Computed values

formula	symmetry	theory	result	experiment
Mg2HgS3	Cmc2_1	r2SCAN meta-GGA	D_calc 4.05 g/cc; energy above the lowest-energy combination of other phases 29 meV per atom; cohesive energy of the solid 3.28 eV atom⁻¹	-
Mo3Al8	C2/m	r2SCAN meta-GGA	D_calc 5.10 g/cc; energy above the lowest-energy combination of other phases -22 meV per atom; cohesive energy of the solid 4.52 eV atom⁻¹; density of states at the Fermi level 0.04 per eV per atom	density = 5.049 g/cm³ (monoclinic, phase stable above 1403 K, X-ray)
ZrNbSb	Pnma	r2SCAN meta-GGA	D_calc 8.08 g/cc; energy above the lowest-energy combination of other phases 7 meV per atom; cohesive energy of the solid 5.51 eV atom⁻¹; density of states at the Fermi level 0.45 per eV per atom	-
SrLu2S4	Pnma	r2SCAN+rVV10	D_calc 5.77 g/cc; energy above the lowest-energy combination of other phases -60 meV per atom; cohesive energy of the solid 5.77 eV atom⁻¹	density = 5.84 g/cm³ (CaFe2O4 type, X-ray density)
Sc5MgIn2	P4/mmm	r2SCAN meta-GGA	D_calc 4.34 g/cc; energy above the lowest-energy combination of other phases 39 meV per atom; cohesive energy of the solid 3.66 eV atom⁻¹; density of states at the Fermi level 0.60 per eV per atom	-
beta′-MoO3	P2_1/c	r2SCAN meta-GGA	D_calc 4.46 g/cc; energy above the lowest-energy combination of other phases -33 meV per atom; cohesive energy of the solid 5.61 eV atom⁻¹	MoO3 (Pnma): density = 4.696 g/cm³ (299 K); MoO3 (rhombic, Pnma): cohesive energy = 5.5367 eV per atom (0 K)
BaTb2O4	Pnma	r2SCAN+rVV10	D_calc 7.89 g/cc; energy above the lowest-energy combination of other phases -40 meV per atom	-
ordered CdSe0.2S0.8	R3m	r2SCAN+rVV10	D_calc 4.98 g/cc; energy above the lowest-energy combination of other phases 7 meV per atom; cohesive energy of the solid 2.93 eV atom⁻¹	-
BiIn2Te3	P-3m1	r2SCAN+rVV10	D_calc 7.17 g/cc; energy above the lowest-energy combination of other phases 54 meV per atom; cohesive energy of the solid 2.85 eV atom⁻¹; density of states at the Fermi level 0.40 per eV per atom	-
CaBi3O6	R-3	r2SCAN meta-GGA	D_calc 7.90 g/cc; energy above the lowest-energy combination of other phases 93 meV per atom; cohesive energy of the solid 4.15 eV atom⁻¹; density of states at the Fermi level 0.25 per eV per atom	-
FeZn3	Pm-3m	r2SCAN meta-GGA	D_calc 8.04 g/cc; energy above the lowest-energy combination of other phases 2 meV per atom; cohesive energy of the solid 2.29 eV atom⁻¹; density of states at the Fermi level 0.35 per eV per atom	-
Zn2SnGeN4	Pmn21	r2SCAN meta-GGA	D_calc 6.36 g/cc; energy above the lowest-energy combination of other phases 11 meV per atom; cohesive energy of the solid 3.86 eV atom⁻¹	-